DFT results

When BrIO2Y2 [#12] is calculated with r2SCAN+D3(BJ), the enthalpy of formation is -3.23 eV/atom.
When ZrS [P-62m] is calculated with LDA, the enthalpy of formation is -1.61 eV/atom.
We ran PET-OMAD-S (machine-learned potential) on C3Sn5 [#160] and found that its enthalpy of formation is 0.61 eV/atom.
When HfN3TiZr [#156] is calculated with PBEsol, the enthalpy of formation is -1.88 eV/atom.
We ran SCAN on AlIn3N2PSb [#8] (remark: doubtful: it includes the strain energy of another functional's geometry) and found that its enthalpy of formation is -0.08 eV/atom.
When CuAgGaAlO4 [I-4] is calculated with RPA@r2SCAN, the enthalpy of formation is -1.74 eV/atom.
When Ga2LaNi4Y [#187] is calculated with HSE06, the enthalpy of formation is -0.56 eV/atom.
We ran r2SCAN on cobalt carbodiimide [#194] and found that its enthalpy of formation is 0.18 eV/atom.
When AuGeP3Si [#8] is calculated with OFR2, the enthalpy of formation is -0.08 eV/atom.
When Bi2InS4Tl [#166] (2:2 superlattice) is calculated with r2SCAN, the enthalpy of formation is -0.47 eV/atom.
When LiNbO3-type O3PbZn [#161] is calculated with LDA, the enthalpy of formation is -1.49 eV/atom.
We ran LDA on Au6MgPd [#139] (remark: doubtful: it includes the strain energy of another functional's geometry) and found that its enthalpy of formation is -0.25 eV/atom.
When Mg2PbGeSb4 [I-4] is calculated with PBEsol, the enthalpy of formation is -0.01 eV/atom.
When Cl2PZn2 [#12] is calculated with LDA, the enthalpy of formation is -0.79 eV/atom.
We ran r2SCAN on MoCo5 [P-62m] (remark: doubtful) and found that its enthalpy of formation is 0.15 eV/atom.
When Ba2Ca4HfO8 [I4/mmm] is calculated with PBEsol, the enthalpy of formation is -2.92 eV/atom.
When AgInSSe [I212121] is calculated with PET-OMat-S (machine-learned potential), the enthalpy of formation is -0.43 eV/atom.
We ran PBEsol on CuNi2Pt3 [#123] and found that its enthalpy of formation is -0.10 eV/atom.
When AlGaNbTi [#47] is calculated with rMS-RPBEl, the enthalpy of formation is -0.42 eV/atom.
When In3O6Y [#146] is calculated with r2SCAN, the enthalpy of formation is -2.32 eV/atom.
We ran PBEsol on CuAlSiO4 [Imma] and found that its enthalpy of formation is -2.12 eV/atom.
We ran HSE06 on AlBa3O5 [#140] and found that its enthalpy of formation is -2.56 eV/atom.
When Cl6HfHg [#148] is calculated with PET-OMat-S (machine-learned potential), the enthalpy of formation is -1.52 eV/atom.
We ran PBEsol on AlMoTi2 [#40] and found that its enthalpy of formation is -0.25 eV/atom.